Relaxed structures from a DFT study of interstitial N near the interface of amorphous SiO2 on amorphous InGaZnO4

They can include metastable forms and reference structures, such as a clean host or a free molecule. Learned potentials proposed many of the starting structures, and made any amorphous part.

A periodic cell (Ga20In20NO150Si35Zn20, charge -1), relaxed in HSE06:
246
Lattice="11 0 0 0 11 0 0 0 26.3236" pbc="T T T"
Si 9.298 10.031 0.13
O 4.702 10.319 0.062
O 7.633 10.041 0.152
O 6.708 1.88 0.36
O 1.584 7.381 0.532
O 9.888 0.475 0.592
Zn 9.013 2.222 0.567
O 4.571 3.66 0.577
Zn 0.461 5.576 0.569
Ga 6.233 0.174 0.731
N 1.624 2.508 0.665
O 0.273 3.104 0.719
O 2.007 10.277 0.769
In 5.367 5.765 0.942
O 9.56 5.931 1.008
O 6.717 7.399 1.079
O 9.944 8.944 1.13
In 0.82 0.751 1.621
In 8.668 7.48 1.94
Zn 2.838 3.565 1.96
Ga 1.028 8.549 1.969
O 9.03 3.228 2.188
O 1.189 4.831 2.32
O 6.106 10.784 2.486
Ga 10.773 3.591 2.68
O 4.405 5.493 2.712
Zn 4.651 9.439 2.832
O 2.732 8.486 2.877
O 10.942 7.426 3.1
O 0.65 10.163 3.092
O 6.064 2.854 3.207
O 0.428 1.957 3.286
O 3.601 10.959 3.42
Zn 7.897 2.472 3.472
O 3.361 2.808 3.634
O 8.18 8.53 3.665
Ga 5.523 4.497 3.816
Zn 3.691 7.008 3.76
O 7.037 5.595 3.947
Zn 7.44 10.299 3.859
In 5.035 1.271 4.03
Zn 0.823 5.866 3.972
Ga 2.231 10.01 4.108
O 8.585 0.835 4.26
O 5.172 8.231 4.322
O 10.388 4.462 4.462
In 10.647 0.68 4.732
In 9.981 8.195 4.783
Zn 6.86 7.366 4.883
O 2.451 6.185 4.99
Ga 2.591 2.245 5.164
In 8.467 4.915 5.329
O 6.22 10.941 5.287
O 1.731 0.621 5.399
O 4.82 4.644 5.52
O 7.311 3.172 5.661
O 2.552 9.091 5.672
O 10.519 9.877 5.745
O 8.643 6.934 5.836
O 4.269 1.891 5.974
Zn 5.108 9.364 5.976
O 0.217 7.042 6.108
O 1.891 3.573 6.321
Zn 10.892 3.67 6.301
Ga 3.184 4.998 6.312
In 7.901 1.237 6.367
O 10.094 1.894 6.354
Ga 1.936 7.555 6.483
Ga 5.669 3.531 6.769
O 6.259 7.961 6.973
In 2.008 10.505 7.241
O 9.464 4.783 7.291
O 3.032 6.418 7.462
Ga 10.013 6.632 7.479
O 8.175 10.537 7.524
Zn 10.046 9.843 7.626
O 4.269 10.158 7.566
Ga 4.514 0.983 7.669
O 6.144 1.842 7.655
O 6.583 4.914 7.75
O 4.006 3.908 7.932
Ga 7.544 8.853 7.913
O 2.756 1.251 8.238
O 1.619 8.646 8.195
O 9.234 8.132 8.269
Zn 10.371 1.678 8.36
Ga 2.402 3.028 8.449
Zn 5.691 6.63 8.38
O 0.33 0.001 8.451
O 8.498 2.23 8.498
Ga 7.988 4.031 8.605
O 0.577 3.253 8.787
O 0.367 6.178 8.78
Ga 6.836 1.479 9.427
In 2.298 6.979 9.391
O 4.371 7.645 9.515
O 6.854 9.105 9.618
O 5.049 0.703 9.711
Ga 10.793 4.696 9.651
In 4.759 9.622 9.704
Zn 4.85 4.097 9.823
O 8.961 4.887 9.946
O 6.639 3.299 9.967
Zn 0.944 9.644 9.967
O 3.139 3.028 10.264
O 6.299 6.126 10.458
O 3.49 5.578 10.579
O 2.869 10.118 10.76
O 10.318 10.329 10.848
O 7.68 0.711 10.88
In 8.363 9.67 10.893
In 3.171 1.121 10.98
O 1.397 7.996 11.1
Ga 7.94 5.836 11.223
O 0.543 4.974 11.325
Ga 4.785 6.739 11.318
O 9.787 2.495 11.452
Zn 2.38 4.289 11.52
O 8.99 7.272 11.673
Ga 10.6 0.879 11.836
In 7.761 2.679 11.805
O 1.299 1.561 11.987
O 4.75 8.474 12.088
In 0.14 6.898 12.339
O 5.756 2.503 12.387
Zn 10.596 3.824 12.614
O 7.619 4.642 12.596
In 2.7 8.911 12.72
O 7.57 9.468 12.803
O 3.634 1.135 13.061
O 4.577 5.7 13.086
O 9.947 0.029 13.407
O 2.2 6.855 13.397
O 2.463 4.167 13.46
Zn 8.515 7.894 13.529
Ga 5.763 9.19 13.536
Si 5.137 1.536 13.558
O 10.243 5.484 13.64
O 5.944 0.126 13.684
Zn 7.922 0.212 13.659
O 10.408 8.367 13.697
O 1.379 10.106 13.778
In 5.97 4.22 13.892
Si 3.128 5.617 13.898
In 1.932 2.05 13.979
O 8.251 2.088 14.005
Si 10.841 9.857 14.146
O 10.886 2.675 14.155
O 6.686 7.776 14.433
O 4.103 9.217 14.533
O 5.128 2.537 14.798
Si 9.491 2.526 14.972
Si 9.773 5.433 15.18
O 8.675 6.62 15.427
O 9.118 4.004 15.541
O 6.366 5.307 15.524
O 3.427 5.638 15.49
Si 7.031 6.724 15.633
O 10.34 9.996 15.7
O 2.137 1.984 15.951
O 0.065 5.678 16.103
Si 4.079 9.687 16.093
O 9.732 1.518 16.208
O 5.385 10.609 16.313
O 2.759 10.492 16.528
O 7.895 10.761 16.544
Si 9.503 10.985 16.658
Si 3.6 5.126 17.017
Si 2.488 0.987 17.128
O 4.385 3.74 17.082
O 6.687 7.381 17.067
O 4.26 8.453 17.105
Si 6.508 0.193 17.289
O 6.316 1.793 17.441
O 2.101 4.99 17.637
Si 0.577 5.517 17.608
Si 5.292 7.49 17.881
O 3.792 1.41 18.008
Si 4.953 2.529 17.954
O 4.475 6.11 17.968
O 1.287 0.932 18.204
O 9.965 10.729 18.175
O 0.509 7.001 18.262
O 10.591 4.533 18.435
O 6.435 10.545 18.772
Si 10.941 0.704 19.024
O 10.084 2.055 19.23
O 5.749 8.07 19.332
O 5.308 3.09 19.437
O 2.54 8.098 19.584
Si 10.312 3.569 19.699
Si 1.085 7.396 19.701
Si 5.837 9.592 19.92
O 4.3 9.922 20.326
O 3.08 4.092 20.408
O 0.298 0.059 20.451
O 0.108 8.433 20.461
O 9.026 4.073 20.559
O 1.246 6.055 20.571
O 0.608 3.539 20.654
Si 4.647 3.853 20.676
O 5.282 5.332 20.9
Si 3.282 8.791 20.85
Si 1.716 4.606 21.073
Si 0.581 9.737 21.311
O 6.669 9.762 21.283
O 3.982 7.608 21.717
O 2.141 9.55 21.705
O 4.825 2.975 22.021
Si 8.702 3.992 22.143
Si 4.978 6.39 22.084
O 7.394 3.1 22.434
O 6.394 7.025 22.475
O 1.873 4.727 22.665
O 10.79 9.844 22.689
O 6.024 0.841 22.847
O 8.473 5.473 22.779
Si 6.722 10.385 22.794
O 10.006 3.425 22.885
O 8.843 8.098 22.851
Si 6.016 2.44 22.973
O 8.305 10.66 23.063
Si 7.825 6.896 23.176
O 4.329 5.529 23.318
Si 9.398 9.529 23.393
Si 2.877 5.031 23.876
O 6.11 9.407 23.9
Si 10.463 3.445 24.445
O 0.661 2.345 24.501
O 5.71 2.877 24.499
O 2.893 3.654 24.747
O 2.346 6.307 24.723
O 7.608 6.868 24.789
O 10.761 4.957 25.005
O 9.701 9.544 24.97
O 2.847 9.035 25.066
O 2.878 0.906 25.193
O 9.043 3.125 25.217
Si 2.071 2.346 25.305
In 6.215 8.413 25.647
In 8.656 5.229 25.666
Si 2.76 7.527 25.712
Si 3.108 10.428 25.915
Si 5.886 3.172 26.087
O 4.328 7.239 26.153
O 6.792 4.534 26.285

A periodic cell (Ga20In20NO150Si35Zn20, charge -1), relaxed in HSE06:
246
Lattice="11 0 0 0 11 0 0 0 26.3236" pbc="T T T"
O 6.859 4.537 0.034
Si 9.303 10.008 0.036
O 4.747 10.3 0.04
O 9.856 0.452 0.198
O 7.619 9.963 0.177
O 6.599 1.884 0.419
O 4.597 3.778 0.529
O 1.567 7.495 0.529
Zn 9.519 2.205 0.58
Zn 0.481 5.731 0.602
Ga 6.271 0.161 0.718
N 1.813 2.603 0.76
O 2.131 10.381 0.845
O 0.426 3.004 0.914
In 5.404 5.8 0.928
O 9.576 5.999 1.028
O 6.723 7.414 1.096
O 9.992 9.027 1.151
Zn 2.992 3.902 1.946
In 8.683 7.564 1.924
Ga 0.946 8.756 1.907
In 1.943 1.014 2.2
O 9.21 3.178 2.21
O 1.233 4.955 2.33
O 6.036 10.782 2.486
O 4.373 5.439 2.699
Ga 10.916 3.617 2.764
Zn 4.588 9.415 2.754
O 2.685 8.489 2.89
O 10.939 7.559 3.111
O 0.735 10.333 3.118
O 6.072 2.857 3.226
Zn 7.907 2.435 3.288
O 3.28 2.578 3.414
O 3.493 10.96 3.371
O 0.704 2.134 3.617
Zn 3.66 6.999 3.75
O 8.151 8.557 3.671
Ga 5.579 4.516 3.817
O 7.042 5.629 3.922
Zn 7.398 10.313 3.85
In 5.027 1.252 4.016
Zn 0.799 5.993 3.967
O 8.573 0.846 4.214
Ga 2.207 9.891 4.202
O 5.141 8.235 4.272
O 10.405 4.548 4.468
In 10.644 0.653 4.676
In 9.932 8.205 4.807
Zn 6.838 7.394 4.867
O 2.445 6.186 5
Ga 2.455 2.224 5.051
In 8.474 4.928 5.303
O 6.17 10.939 5.274
O 1.748 0.529 5.434
O 4.784 4.612 5.48
O 7.291 3.226 5.69
O 2.641 9.023 5.736
O 10.554 9.87 5.737
O 8.607 6.941 5.838
O 4.17 1.884 5.874
Zn 5.053 9.337 5.965
O 0.198 7.051 6.115
In 7.9 1.285 6.335
O 10.083 1.887 6.316
O 1.868 3.559 6.252
Zn 10.879 3.671 6.267
Ga 3.157 4.97 6.306
Ga 1.919 7.522 6.524
Ga 5.674 3.582 6.772
O 6.231 7.972 6.951
O 9.447 4.792 7.284
In 1.995 10.494 7.278
O 8.168 10.542 7.433
O 2.988 6.366 7.491
Ga 9.997 6.636 7.492
Ga 4.465 1.011 7.552
O 6.087 1.861 7.617
Zn 10.033 9.86 7.608
O 4.267 10.181 7.562
O 6.558 4.954 7.765
O 3.985 3.889 7.901
Ga 7.527 8.878 7.871
O 2.749 1.251 8.235
O 9.213 8.15 8.248
O 1.603 8.639 8.212
Zn 10.344 1.686 8.329
Ga 2.385 3.018 8.449
Zn 5.701 6.666 8.41
O 0.303 0.008 8.463
O 8.459 2.238 8.452
Ga 7.978 4.047 8.585
O 0.561 3.262 8.753
O 0.344 6.193 8.794
Ga 6.774 1.501 9.404
In 2.292 6.976 9.415
O 4.358 7.663 9.515
Ga 10.788 4.694 9.649
O 6.845 9.137 9.578
O 5.027 0.719 9.735
In 4.745 9.649 9.685
Zn 4.825 4.102 9.808
O 6.616 3.317 9.946
O 8.954 4.875 9.941
Zn 0.928 9.646 9.987
O 3.117 3.036 10.254
O 6.316 6.172 10.461
O 3.509 5.576 10.581
O 7.671 0.736 10.829
O 2.852 10.124 10.757
In 8.341 9.709 10.867
O 10.308 10.332 10.862
In 3.18 1.127 10.981
O 1.395 7.993 11.11
Ga 7.948 5.837 11.223
O 0.546 4.969 11.321
Ga 4.793 6.748 11.327
O 9.789 2.491 11.448
Zn 2.383 4.292 11.527
O 9.007 7.258 11.677
Ga 10.607 0.881 11.847
In 7.76 2.674 11.785
O 1.304 1.566 11.994
O 4.751 8.482 12.088
In 0.139 6.895 12.348
O 5.759 2.501 12.379
Zn 10.595 3.821 12.614
O 7.621 4.633 12.583
In 2.703 8.915 12.722
O 7.571 9.482 12.78
O 3.638 1.136 13.065
O 4.586 5.705 13.086
O 9.951 0.031 13.419
O 2.208 6.853 13.396
O 2.475 4.167 13.464
Zn 8.521 7.911 13.511
Ga 5.767 9.197 13.533
Si 5.143 1.538 13.555
O 10.254 5.478 13.646
O 5.951 0.13 13.687
Zn 7.929 0.209 13.688
O 10.412 8.37 13.705
O 1.384 10.11 13.779
In 5.982 4.22 13.89
Si 3.137 5.619 13.901
In 1.937 2.049 13.991
O 8.256 2.09 14.002
O 10.889 2.674 14.155
Si 10.847 9.858 14.154
O 6.709 7.793 14.43
O 4.107 9.216 14.53
O 5.133 2.543 14.792
Si 9.494 2.527 14.972
Si 9.782 5.431 15.186
O 8.689 6.622 15.432
O 9.119 4.004 15.541
O 6.373 5.322 15.512
O 3.436 5.64 15.491
Si 7.046 6.734 15.629
O 10.355 9.999 15.709
O 2.114 1.97 15.968
O 0.075 5.665 16.11
Si 4.085 9.682 16.091
O 9.737 1.521 16.21
O 5.391 10.605 16.305
O 2.765 10.486 16.527
O 7.902 10.764 16.523
Si 9.509 10.988 16.66
Si 3.614 5.126 17.018
Si 2.485 0.973 17.141
O 4.396 3.738 17.077
O 6.698 7.387 17.063
O 4.268 8.447 17.099
Si 6.516 0.192 17.277
O 6.32 1.79 17.426
O 2.117 4.983 17.64
Si 0.591 5.507 17.615
Si 4.96 2.524 17.949
Si 5.303 7.492 17.88
O 3.796 1.408 18.005
O 4.491 6.108 17.966
O 1.299 0.889 18.234
O 9.956 10.729 18.18
O 0.52 6.991 18.265
O 10.611 4.52 18.445
O 6.449 10.545 18.759
Si 10.941 0.681 19.044
O 10.107 2.046 19.244
O 5.758 8.077 19.329
O 5.322 3.08 19.43
O 2.548 8.117 19.569
Si 10.341 3.559 19.713
Si 1.11 7.384 19.7
Si 5.847 9.602 19.913
O 4.309 9.936 20.312
O 0.263 0.026 20.475
O 3.103 4.025 20.467
O 1.314 6.036 20.55
O 0.126 8.398 20.48
O 9.069 4.065 20.589
O 0.636 3.529 20.667
Si 4.681 3.832 20.687
Si 3.29 8.806 20.837
O 5.272 5.332 20.877
Si 1.744 4.591 21.098
Si 0.579 9.707 21.333
O 6.678 9.787 21.273
O 3.992 7.62 21.696
O 2.151 9.557 21.7
O 4.928 2.97 22.027
Si 4.975 6.391 22.061
Si 8.763 3.955 22.175
O 7.507 2.992 22.449
O 6.401 6.998 22.445
O 1.868 4.757 22.691
O 10.8 9.772 22.722
O 8.449 5.406 22.83
O 8.84 8.014 22.753
Si 6.738 10.361 22.804
O 6.058 0.822 22.92
O 10.102 3.468 22.917
Si 6.094 2.424 23
O 8.327 10.582 23.084
Si 7.815 6.849 23.168
O 4.329 5.548 23.304
Si 9.39 9.411 23.377
Si 2.888 5.063 23.893
O 6.097 9.358 23.866
O 5.797 2.942 24.5
Si 10.539 3.508 24.48
O 0.715 2.395 24.614
O 2.375 6.345 24.748
O 2.942 3.684 24.753
O 7.599 6.852 24.782
O 9.6 9.246 24.958
O 10.855 4.999 25.079
O 2.829 9.089 25.071
O 2.953 0.954 25.213
O 9.137 3.188 25.273
Si 2.145 2.388 25.373
In 6.234 8.423 25.641
In 8.691 5.243 25.699
Si 2.76 7.584 25.725
Si 3.152 10.465 25.917
Si 5.926 3.203 26.099
O 4.319 7.295 26.198

A periodic cell (Ga40In40NO300Si70Zn40, charge +3), relaxed in HSE06:
491
Lattice="11 11 0 -11 11 0 0 0 26.3236" pbc="T T T"
Si -1.742 9.891 0.077
Si 9.391 10.089 0.088
O -3.422 9.851 0.17
O 7.71 9.981 0.18
O 1.524 7.696 0.304
O 6.762 12.885 0.328
O 9.846 11.565 0.405
O -4.142 12.835 0.374
O -1.243 11.321 0.482
O -6.185 14.671 0.469
O 4.682 14.707 0.539
O 1.594 18.5 0.535
Zn -2.001 13.026 0.578
Zn 8.802 13.085 0.608
Zn 0.491 16.785 0.583
O 2.212 2.601 0.734
O 2.295 10.535 0.707
Ga -4.704 11.137 0.712
Ga 6.35 11.155 0.715
O 2.197 13.517 0.717
O -8.838 10.554 0.802
In -5.654 5.724 0.88
In 5.541 5.792 0.875
O -1.414 17.055 0.946
O -1.304 5.631 1.043
O -4.189 7.213 1.034
O 0.726 5.047 1.117
O 6.744 7.459 1.093
O -1.13 8.735 1.11
O -0.944 20.052 1.172
N -0.378 4.968 1.595
Zn -7.433 14.544 1.925
In -2.302 18.58 1.905
Ga 0.891 19.708 1.945
Ga 0.663 8.519 1.982
Zn 2.941 14.826 2.034
In -2.484 7.453 2.129
In 1.869 11.924 2.135
In -9.186 12.051 2.191
O -1.957 14.148 2.158
O 1.037 15.709 2.218
O -2.28 3.082 2.265
O -4.971 10.767 2.465
O 6.17 10.915 2.492
O 4.412 5.309 2.574
O 4.273 16.383 2.65
Zn -6.434 9.418 2.778
O -8.37 8.489 2.86
Ga -0.331 14.567 2.857
O 2.216 8.117 2.951
Ga -0.773 3.461 3.123
O -0.486 7.266 3.143
O 0.628 10.15 3.062
O -10.29 10.315 3.122
O -0.103 18.479 3.108
Zn 5.018 9.444 3.166
O 3.474 10.693 3.25
O 0.387 12.92 3.209
O -5.086 13.814 3.178
O 5.826 13.837 3.223
O 0.315 2.06 3.305
O -7.531 10.951 3.35
O 3.059 13.393 3.448
O -7.98 13.501 3.447
Zn -3.19 13.466 3.436
Zn 3.506 6.814 3.596
Zn 7.607 13.348 3.628
O 8.127 8.534 3.675
Zn 3.58 17.989 3.713
O -2.972 8.579 3.781
Ga -5.396 15.517 3.834
Ga 5.506 15.536 3.809
Zn -3.676 10.348 3.917
O -3.918 16.573 3.897
Zn 0.737 16.886 3.929
O -4.007 5.636 3.984
Zn 7.436 10.291 4.004
In 4.869 12.147 3.96
Ga 2.163 9.665 4.051
In -6.012 12.183 4.063
O 5.014 7.896 4.245
O -5.941 8.177 4.246
Ga -8.808 9.886 4.181
O -2.482 11.837 4.289
Zn 0.499 5.969 4.382
O 8.509 11.815 4.429
O -0.653 15.47 4.499
O -0.822 4.504 4.612
In -0.37 0.594 4.713
In -0.371 11.625 4.651
O 2.329 5.846 4.768
In -1.098 19.154 4.825
Zn 6.8 7.33 4.891
In -1.211 8.269 4.9
O 2.377 17.133 4.925
Zn -4.275 7.41 4.968
O 5.773 10.521 5.016
Ga -8.469 13.216 5.222
Ga 2.547 13.18 5.231
O -4.976 10.832 5.28
O 1.728 11.544 5.358
O -9.281 11.569 5.402
In -2.579 15.911 5.399
O -6.239 15.602 5.461
O 4.741 15.591 5.476
In -2.808 4.955 5.625
O 7.237 14.093 5.604
O -3.744 14.16 5.564
O -8.371 9.021 5.716
O 2.631 8.982 5.687
O -0.365 20.796 5.74
O -0.367 9.849 5.772
O -2.443 6.966 5.948
O -6.767 12.918 5.924
O 4.289 12.88 5.915
O -2.448 17.931 5.853
Zn -6.083 9.286 5.99
O 0.169 7.039 6.092
Zn 4.824 9.104 6.054
O 0.159 17.984 6.109
Ga 3.114 4.986 6.248
O 1.87 14.572 6.247
O 1.836 3.546 6.321
O -0.872 12.861 6.317
Ga 3.124 16.005 6.278
O -0.827 1.845 6.383
In -3.041 12.319 6.408
Zn -0.119 14.66 6.374
Zn -0.143 3.644 6.533
Ga 1.85 18.542 6.53
Ga 1.823 7.628 6.637
In 8.07 12.359 6.553
Ga 5.557 14.437 6.746
Ga -5.393 14.528 6.763
O -4.818 7.94 6.965
O 6.178 7.909 6.972
O 8.165 10.429 7.241
In 1.937 10.525 7.23
In -9.031 10.483 7.285
O -2.834 10.472 7.313
O -1.554 15.775 7.296
O -1.549 4.802 7.351
O 2.927 6.398 7.39
O 2.968 17.389 7.447
Ga -1.012 17.617 7.533
O -4.36 4.867 7.584
Ga -1.032 6.65 7.552
O -6.803 10.147 7.607
O 4.161 10.111 7.628
O -4.892 12.831 7.615
O 6.132 12.752 7.647
Zn -0.972 20.792 7.607
Zn -0.986 9.879 7.66
Ga 4.481 11.913 7.676
Ga -6.521 11.963 7.674
O -4.407 15.897 7.674
Ga 7.479 8.848 7.871
Ga -3.51 8.866 7.886
O -7.021 14.929 7.904
O 4.002 14.893 7.92
O -8.295 12.28 8.148
O 2.715 12.297 8.09
O 1.546 8.658 8.205
O 1.54 19.613 8.171
O -1.801 8.165 8.284
O -1.831 19.118 8.261
Ga 2.386 3.04 8.449
Zn -5.325 6.622 8.409
Zn 5.714 6.594 8.429
Zn -0.64 12.69 8.389
O -2.528 13.227 8.44
Zn -0.611 1.646 8.513
O -10.72 10.956 8.488
O 0.302 11.013 8.486
O 8.509 13.242 8.508
Ga 2.391 14.032 8.482
Ga -3.056 15.026 8.629
O 0.538 3.287 8.749
Ga -3.093 4.014 8.693
O 0.555 14.284 8.732
O 0.354 6.183 8.773
O 0.344 17.172 8.797
In 2.287 6.96 9.428
Ga -4.255 12.498 9.431
In 2.266 17.98 9.41
O -6.672 7.639 9.503
O 4.329 7.62 9.489
Ga 6.672 12.483 9.498
O -4.173 9.168 9.584
O 6.825 9.213 9.568
Ga -0.244 4.713 9.675
O -6.022 11.726 9.684
O 4.929 11.713 9.712
Ga -0.23 15.692 9.678
In -6.277 9.62 9.759
In 4.707 9.597 9.776
O -4.401 14.316 9.934
O 6.563 14.317 9.931
Zn -6.2 15.074 9.85
Zn 4.771 15.094 9.876
O -2.063 15.898 9.931
O -2.076 4.91 9.952
Zn 0.902 9.664 10.048
Zn 0.884 20.651 10.045
O -7.912 14.014 10.244
O 3.081 14.004 10.268
O -4.718 6.137 10.408
O -4.698 17.163 10.434
O 3.488 5.548 10.575
O 3.471 16.555 10.573
O -8.174 10.129 10.757
O 2.818 10.123 10.784
O -3.362 11.726 10.821
O 7.62 11.733 10.849
In -2.682 9.701 10.931
In 8.311 9.699 10.937
O -0.723 10.362 10.876
O 10.265 10.373 10.885
In -7.877 12.125 11.028
O 1.373 7.984 11.092
In 3.114 12.12 11.072
O 1.371 18.996 11.101
Ga -3.09 5.851 11.246
Ga -3.067 16.841 11.235
O 0.525 4.983 11.323
Ga -6.236 6.734 11.317
Ga 4.779 6.72 11.336
O 0.518 15.973 11.337
O -1.243 13.498 11.444
O -1.241 2.496 11.45
Zn 2.353 4.275 11.532
Zn 2.342 15.283 11.546
O -2.039 7.282 11.684
O -2.032 18.285 11.682
In -3.265 13.631 11.847
Ga -0.425 0.893 11.921
Ga -0.43 11.895 11.9
In 7.745 13.624 11.89
O 1.269 1.599 12.011
O -6.249 8.498 12.041
O 4.754 8.498 12.037
O 1.264 12.598 12.032
O -5.288 13.492 12.345
O 5.707 13.484 12.344
In 0.127 6.913 12.371
In 0.124 17.91 12.371
Zn -0.428 3.837 12.621
O -3.426 4.624 12.573
Zn -0.456 14.836 12.628
O -3.407 15.621 12.571
In -8.304 8.912 12.752
In 2.696 8.907 12.759
O -3.429 9.494 12.842
O 7.573 9.497 12.851
O 4.577 5.712 13.066
O -7.395 12.134 13.079
O 3.599 12.142 13.115
O 4.568 16.718 13.061
O 2.202 6.858 13.384
O 2.195 17.86 13.389
O 2.464 4.174 13.457
Ga -5.244 9.192 13.529
Ga 5.758 9.196 13.529
O -1.08 11.035 13.457
O 9.919 11.035 13.473
Si -5.881 12.539 13.543
O 2.466 15.175 13.471
Zn -2.489 7.906 13.553
Si 5.12 12.543 13.556
Zn -2.49 18.899 13.553
O -0.754 5.493 13.656
O -0.596 8.381 13.719
O -5.075 11.132 13.669
O 5.929 11.138 13.68
O -0.778 16.497 13.651
O -0.596 19.38 13.725
O -9.634 10.13 13.752
O 1.366 10.126 13.756
Si 3.131 5.622 13.895
Zn -3.099 11.184 13.865
Zn 7.903 11.177 13.906
In -5.028 15.225 13.906
In 5.951 15.243 13.907
Si 3.126 16.628 13.901
In 1.922 2.073 14.02
O -2.772 13.094 14.028
In 1.902 13.082 14.043
O 8.241 13.099 14.041
O -0.13 2.685 14.146
Si -0.157 9.87 14.175
O -0.147 13.692 14.159
Si -0.154 20.866 14.181
O -4.344 7.749 14.395
O 6.651 7.756 14.399
O -6.908 9.199 14.509
O 4.09 9.211 14.505
O -5.875 13.546 14.775
O 5.138 13.556 14.783
Si -1.509 2.557 14.997
Si -1.532 13.551 14.997
Si -1.22 5.465 15.204
Si -1.243 16.453 15.198
O -2.33 6.65 15.41
O -2.342 17.648 15.415
O -4.619 5.304 15.535
O 3.446 5.636 15.476
O -1.912 15.029 15.549
O -4.638 16.309 15.53
O 3.456 16.64 15.479
O -1.87 4.034 15.562
Si -3.977 6.733 15.621
Si -3.989 17.735 15.624
O -0.604 10.021 15.74
O -0.594 21.018 15.749
O -8.882 13.006 15.985
O 2.076 12.999 16.013
O 0.059 5.731 16.136
Si -6.923 9.674 16.076
Si 4.069 9.681 16.074
O 0.046 16.688 16.121
O -1.239 1.554 16.227
O -1.265 12.548 16.229
O -5.594 10.57 16.27
O 5.405 10.567 16.275
O -3.085 10.772 16.434
O 7.921 10.798 16.403
O -8.228 10.508 16.489
O 2.761 10.508 16.491
Si -1.478 11.009 16.667
Si 9.531 11.018 16.663
Si 3.623 5.112 17.003
O -4.32 7.413 17.038
O 6.667 7.412 17.043
Si 3.612 16.119 17.012
O -6.759 8.442 17.09
O 4.228 8.442 17.077
Si -8.506 11.982 17.136
O -6.583 14.732 17.064
O 4.385 14.725 17.071
Si -4.47 11.172 17.233
Si 6.536 11.183 17.219
Si 2.469 11.973 17.157
O -4.673 12.767 17.391
O 6.314 12.774 17.38
O 2.121 4.948 17.611
Si 0.627 5.553 17.622
O 2.111 15.993 17.616
Si 0.59 16.527 17.619
Si -5.712 7.489 17.861
Si 5.273 7.5 17.863
Si -6.02 13.513 17.928
Si 4.961 13.506 17.927
O 4.475 6.109 17.957
O -7.193 12.405 18.002
O 3.796 12.392 18.003
O 4.494 17.097 17.957
O -1.092 10.77 18.205
O 9.904 10.796 18.206
O -9.705 11.873 18.211
O 0.659 7.035 18.278
O 1.289 11.856 18.255
O 0.538 18.012 18.267
O -0.37 4.614 18.494
O -0.37 15.537 18.471
O -4.501 10.51 18.708
O 6.549 10.521 18.692
Si -0.052 0.717 19.046
Si -0.072 11.689 19.074
O -0.829 2.115 19.265
O -5.241 8.057 19.312
O 5.744 8.09 19.307
O -0.874 13.072 19.307
O -5.629 14.078 19.405
O 5.351 14.05 19.41
O 2.683 8.201 19.583
O 2.583 19.13 19.558
Si -0.639 3.628 19.734
Si 1.273 7.418 19.703
Si -0.606 14.587 19.75
Si 1.135 18.413 19.695
Si -5.104 9.582 19.874
Si 5.937 9.611 19.868
O -6.625 9.943 20.314
O 4.436 10.026 20.335
O 3.132 15.087 20.381
O 3.112 3.856 20.485
O 1.559 6.066 20.529
O 0.265 8.372 20.53
O 0.246 11.009 20.498
O -10.712 11.069 20.476
O 0.162 19.441 20.472
O -1.947 4.099 20.602
Si 4.687 14.813 20.645
O 1.321 17.072 20.565
O 0.696 14.543 20.693
Si -6.288 14.817 20.655
O -1.824 15.145 20.686
O 0.594 3.657 20.768
O 5.167 5.367 20.82
Si -7.664 8.82 20.816
Si 3.41 8.9 20.853
O 5.326 16.285 20.888
Si 1.832 4.598 21.09
Si 1.796 15.63 21.074
O -4.232 9.743 21.217
O 6.822 9.751 21.205
Si 0.671 9.718 21.346
Si 0.632 20.746 21.316
O -6.968 7.616 21.673
O 4.13 7.727 21.735
O -8.795 9.586 21.679
O 2.251 9.643 21.703
Si -5.975 6.397 22.014
Si 5.075 6.449 22.006
O 4.851 13.923 21.992
O -5.942 14.027 22.021
Si -2.289 3.879 22.151
O 6.585 6.896 22.299
O -4.516 7.014 22.308
Si -2.094 14.96 22.263
O 7.427 13.969 22.401
O -3.355 13.993 22.487
O 2 4.785 22.697
O -2.022 7.957 22.746
Si -4.195 10.327 22.736
Si 6.805 10.315 22.735
O 1.988 15.78 22.667
O -0.129 20.829 22.718
O -0.092 9.737 22.761
O 6.054 11.748 22.845
O -4.844 11.804 22.818
O -2.04 19.026 22.847
O -1.014 3.25 22.932
O -2.584 5.32 22.939
Si 6.024 13.344 22.925
Si -4.783 13.399 22.938
O -0.772 14.412 23.006
O -2.39 16.385 23.044
Si -3.15 6.874 23.081
O -2.607 10.528 23.061
O 8.37 10.595 23.097
Si -3.093 17.865 23.186
O 4.47 5.659 23.332
O 4.436 16.608 23.332
Si -1.521 9.392 23.365
Si -1.519 20.469 23.4
O -4.853 9.337 23.809
O 6.179 9.266 23.767
Si 3.045 5.122 23.856
Si 2.967 16.132 23.879
Si -0.463 3.446 24.428
O -5.078 13.84 24.471
O 5.776 13.845 24.452
Si -0.343 14.425 24.567
O -0.372 5.1 24.691
O 2.431 6.446 24.69
O -3.4 6.918 24.708
O 2.432 17.427 24.71
O 0.824 2.574 24.777
O 3.055 3.822 24.824
O 0.839 13.354 24.798
O 3.004 14.8 24.81
O -3.404 17.893 24.787
O -1.341 9.249 24.967
O 3.019 9.194 24.969
O -1.247 20.421 24.986
O -8.148 9.147 25.101
O -7.999 12.019 25.101
O 3.163 12.048 25.06
O -0.028 15.925 25.153
In -2.467 5.163 25.298
Si 2.318 2.478 25.434
O -1.731 3.196 25.422
Si 2.338 13.43 25.421
O -1.74 14.128 25.363
Zn 0.652 6.305 25.637
In -4.802 8.41 25.594
In 6.297 8.479 25.61
In -2.199 16.267 25.573
Si 2.895 7.744 25.671
Si 2.78 18.638 25.721
Si 3.324 10.592 25.811
Si -7.818 10.564 25.877
Si -4.862 14.156 26.026
Si 5.947 14.163 26.02
O -4.133 4.519 26.223
O -6.646 7.335 26.223
O 4.365 7.306 26.206
O 4.918 10.356 26.225
O -6.216 10.369 26.293
O -4.002 15.529 26.274
